With HSE06+D3, we obtain for a 2D slab of monoclinic Bi2OS2 (space group C2/m) (layer number N = 1) an ionization potential (IP) of 5.8 eV.
Calculations on a (100) slab of tetragonal GaZnAu2Sr (space group I-4m2) (slab thickness = 10.7 Å) with r2SCAN yield an avg. NN distance rNN of 2.734 Å, a film thickness measured between the outermost atomic centers of 8.747 Å and a shortest interatomic distance of 2.576 Å.
Calculations on the neutral palladium vacancy (next to 6 Nb and 6 Pd) in tetragonal Pd5Nb4 (space group I4/mmm) (27-site supercell) with r2SCAN yield a mean outward NN displacement Δr around the defect of -0.031 Å and a maximum change in position of a host atom of 0.086 Å.
Calculations on a (11-20) slab of trigonal ordered Cs0.5Rb0.5ZnP (space group P-3m1) (slab thickness = 4.1 Å) with HSE06 yield a surface energy per unit area of 0.3 J/m2.
With MACE-MPA-0 (machine-learned potential), we obtain for tetragonal Bi2Ba (space group I4_1/amd) a bulk modulus K of 34 GPa.
With PBEsol, we obtain for a neutral native oxygen interstitial in cubic Sr2BaO (space group Fd-3m) (32-site supercell) (remark: doubtful: the moment doesn't fit the electron count, so bands are partly filled on this k-mesh) a net μ_spin per cell of 1.59 Bohr magnetons and a max. atomic spin moment ms of 0.101 Bohr magnetons.
With LDA, we obtain for the (110) surface of Ta2Mo3 (space group P4/mmm) (9.0 Å film) a work function of 4.4 eV.
With EAM (force field), we obtain for a (001) slab of tetragonal AuTi2 (space group I4/mmm) (slab thickness = 11.1 Å) a surface energy per unit area of 1.4 J/m2.
With HSE06, we obtain for a (110) slab of orthorhombic Bi2Sr3O (space group Cmcm) (slab thickness = 11.3 Å) (remark: doubtful: it includes the strain energy of another functional's geometry) a surface energy per unit area of 0.5 J/m2.
With HSEsol+SOC, we obtain for La2Ni2Ga (space group Cmmm) a N(E) within ~0.2 eV of EF of 0.549 states/eV per atom.
Calculations on a 2D slab of monoclinic ScClI2 (space group C2/m) (layer number N = 1) with rVV10 yield a calculated E_gap of 2.2 eV.
With HISS, we obtain for a (010) slab of monoclinic Hg2CdTe3 (space group Cc) (slab thickness = 13.8 Å) a calculated E_gap of 1.4 eV.